DFT results

## ScAl3N4 [Pm-3m, No. 221], under uniaxial strain of +3% in the [110] direction, other dimensions fixed
r2SCAN0 results
calculated band gap E_g: 4.27 eV

## BaSrMgReO6 [F-43m, No. 216], +1.5% [001] uniaxial strain
PW91 results
calculated band gap E_g: 0.00 eV

## AsNbO4 [Pmn2_1, No. 31]
DFT (PBEsol) results
calculated band gap E_g: 2.80 eV

## Bi3AsO7 [P-1, No. 2], (001) plane strained biaxially by +0.5%
DFT (LDA) results
calculated band gap E_g: 1.89 eV

## AgAsO3 [C2/c, No. 15]
PBE0@PBE results
calculated band gap E_g: 3.00 eV

## CdI2-type magnesium iodide [P-3m1, No. 164]
HSE06@PBE results
calculated band gap E_g: 4.43 eV

## rhombohedral BiAlO3 [R3c, No. 161]
DFT (LDA) results
calculated band gap E_g: 2.83 eV

## CuPt-type Ga2AsSb, -1% [0001] uniaxial strain
DFT (PBE) results
calculated band gap E_g: 0.00 eV
experimental value: unstrained GaAs0.5Sb0.5 (alloy, F-43m): band gap 0.81 eV